Computed values

PBE0-D3(BJ)/SMD//B3LYP-D4 with 12 explicit outer waters gives the reaction of [Ga(H$_{3}$SiO$_{4}$)(H$_{2}$O)$_{5}$]²⁺ with H$_{3}$SiO$_{4}$⁻ in water to give [Ga(H$_{3}$SiO$_{4}$)$_{2}$(H$_{2}$O)$_{4}$]⁺ and H$_{2}$O (ligand, in any protonation state: silicate) (remark: the same calculation in ωB97M-V/SMD missed its lab check; the method's mean absolute error on like measurements is 2.2 log units) a lg K for complex formation at 25 °C of 5.0. ωB97M-V/SMD//B3LYP-D4 with 12 explicit outer waters gives the complexation equilibrium [Ca(H$_{2}$O)$_{8}$]²⁺(aq) + C$_{6}$H$_{5}$O$_{7}$³⁻(aq) ⇌ [Ca(C$_{6}$H$_{5}$O$_{7}$)(H$_{2}$O)$_{5}$]⁻(aq) + 3 H$_{2}$O (ligand, in any protonation state: citrate) (remark: this method missed its lab check; the method's mean absolute error on like measurements is 1.8 log units) a lg K for complex formation at 25 °C of 8.9 and a standard Gibbs energy of reaction (Δ$_{r}$G°) at 25 °C of -51.0 kJ mol⁻¹. ωB97M-V/C-PCM//B3LYP-D4 with no outer waters predicts that the aqueous equilibrium [Ru(H2O)6]²⁺ + C2H4NO2⁻ ⇌ [Ru(C2H4NO2)(H2O)4]⁺ + 2 H2O (ligand, in any protonation state: glycinate) (remark: the same calculation in ωB97M-V/SMD missed its lab check) has a lg K for complex formation at 25 °C of 22.7. PBE0-D3(BJ)/SMD//B3LYP-D4 with no outer waters predicts that the aqueous equilibrium [Co(H2O)6]³⁺ + C6H5O7³⁻ ⇌ [Co(C6H5O7)(H2O)3] + 3 H2O (ligand, in any protonation state: citrate) (remark: the same calculation in ωB97M-V/SMD missed its lab check; the method's mean absolute error on like measurements is 8.8 log units) has a lg K for complex formation at 25 °C of 47.8. PBE0-D3(BJ)/SMD//B3LYP-D4 with 12 explicit outer waters predicts that the aqueous equilibrium [ZrF2(H2O)6]²⁺ + F⁻ ⇌ [ZrF3(H2O)5]⁺ + H2O (remark: the same calculation in ωB97M-V/SMD missed its lab check; the method's mean absolute error on like measurements is 2.2 log units) has a lg K for complex formation at 25 °C of 2.1. ωB97M-V/SMD//B3LYP-D4 with 12 explicit outer waters gives the aqueous equilibrium [Ag(H2O)4]⁺ + C6H4N3⁻ ⇌ [Ag(C6H4N3)(H2O)] + 3 H2O (ligand, in any protonation state: benzotriazole) (remark: this method missed its lab check; the method's mean absolute error on like measurements is 1.8 log units) a lg K for complex formation at 25 °C of 3.0 and a standard Gibbs energy of reaction (Δ$_{r}$G°) at 25 °C of -17.0 kJ mol⁻¹. PBE0-D3(BJ)/SMD//B3LYP-D4 with no outer waters gives the formation of [CrCl$_{5}$(H$_{2}$O)]²⁻ from [CrCl$_{4}$(H$_{2}$O)$_{2}$]⁻ and Cl⁻ with loss of H$_{2}$O in aqueous solution (remark: the same calculation in ωB97M-V/SMD missed its lab check; the method's mean absolute error on like measurements is 8.8 log units) a lg K for complex formation at 25 °C of 0.7. DLPNO-CCSD(T)/CBS//B3LYP-D4 plus ωB97M-V/SMD solvation with no outer waters predicts that the conversion of [Cd(H$_{2}$O)$_{7}$]²⁺ to dissolved [Cd(C$_{6}$H$_{4}$O$_{2}$)(H$_{2}$O)$_{3}$] in water with uptake of one C$_{6}$H$_{4}$O$_{2}$²⁻ and loss of 4 H$_{2}$O (ligand, in any protonation state: catecholate) (remark: the same calculation in ωB97M-V/SMD missed its lab check; the method's mean absolute error on like measurements is 9.5 log units) has a lg K for complex formation at 25 °C of 24.5.